{"formula": "InGaZnO4 (amorphous, low density, 4.75 g/cm³)", "case": "O atom (bonded to 2 In and 1 Ga; to 3 In and 1 Ga without the defect; 2.69 Å from the defect) at an O vacancy holding two H (charge 0; as two H on metals; the missing O was bonded to 2 In and 1 Ga; nearest metals Ga at 1.9 Å, In at 2.3 Å, In at 2.3 Å, In at 3.5 Å and Zn at 4.0 Å)", "xc": "r2SCAN meta-GGA", "remark": "not checked against measurements; a learned potential made the glass; with the core hole its sign may differ", "initial-state O 1s binding-energy shift (relative to its element's mean in the defect-free film) [eV]": -0.65, "initial-state O 1s binding-energy shift (relative to the same atom without the defect) [eV]": -0.19}